{"compound": "TiNi2Si3(101) surface", "space_group": "I4/mmm", "system": "3.7 Å slab", "method": "DFT (PBEsol)", "surface energy [J/m²]": 2.12}
{"compound": "AgVF6(100) surface", "space_group": "C2/m", "system": "11.8 Å slab", "method": "MS1", "remark": "doubtful: it includes the strain energy of another functional's geometry", "surface energy [J/m²]": 0.09}
{"compound": "V3Mn", "space_group": "Fm-3m", "system": "(110) surface, 8.2 Å film", "method": "MACE-MPA-0 (machine-learned potential)", "surface energy [J/m²]": 2.60}
{"compound": "Ca2BeN2(100) surface", "space_group": "I4/mmm", "system": "7.0 Å slab", "method": "PET-MAD-S 1.6 (machine-learned potential)", "surface energy [J/m²]": 1.46}
{"compound": "Ir2Al8Ge", "space_group": "C2/m", "system": "(010) surface, 7.1 Å film", "method": "r2SCAN meta-GGA", "surface energy [J/m²]": 1.29}
{"compound": "Sc5S2(001) surface", "space_group": "C2/c", "system": "12.4 Å slab", "method": "HISS", "remark": "doubtful: it includes the strain energy of another functional's geometry", "surface energy [J/m²]": 1.32}
{"compound": "Pt2Ag3", "space_group": "I4/mmm", "system": "(101) surface, 8.3 Å film", "method": "SevenNet-0 (machine-learned potential)", "surface energy [J/m²]": 1.31}
{"compound": "CsNaCd2Sb2", "space_group": "P-3m1", "system": "(11-20) surface, 4.8 Å film", "method": "r²SCAN+D3(BJ)-ATM", "surface energy [J/m²]": 0.41}
{"compound": "CaTiF6(001) surface", "space_group": "Fm-3m", "system": "12.3 Å slab", "method": "PET-MAD-S 1.6 (machine-learned potential)", "surface energy [J/m²]": 0.37}
{"compound": "CaAg2Zn2(100) surface", "space_group": "I4/mmm", "system": "6.3 Å slab", "method": "r2SCAN meta-GGA", "surface energy [J/m²]": 0.90}
{"compound": "TiNb2CN2(110) surface", "space_group": "I4/mmm", "system": "6.5 Å slab", "method": "HISS", "remark": "doubtful: it includes the strain energy of another functional's geometry", "surface energy [J/m²]": 1.70}
{"compound": "rock salt InAs(001) surface", "space_group": "Fm-3m", "system": "11.3 Å slab", "method": "PBEsol+D3(BJ)", "remark": "doubtful: it includes the strain energy of another functional's geometry", "surface energy [J/m²]": 0.73, "expt.": "InAs (F-43m): surface energy = 0.43 J/m² (single crystal, (110) face, indentation)"}
{"compound": "CsCuAs(010) surface", "space_group": "C2/m", "system": "6.2 Å slab", "method": "SevenNet-0 (machine-learned potential)", "surface energy [J/m²]": 0.34}
{"compound": "BaAuO2", "space_group": "C2/m", "system": "(110) surface, 14.7 Å film", "method": "r2SCAN meta-GGA", "surface energy [J/m²]": 1.16}
{"compound": "CsZnI3(110) surface", "space_group": "C2/m", "system": "8.2 Å slab", "method": "HSE06 hybrid DFT", "surface energy [J/m²]": 0.06}
{"compound": "CaHgSn(10-10) surface", "space_group": "P63mc", "system": "8.3 Å slab", "method": "BEEF-vdW", "remark": "doubtful: it includes the strain energy of another functional's geometry", "surface energy [J/m²]": 0.73}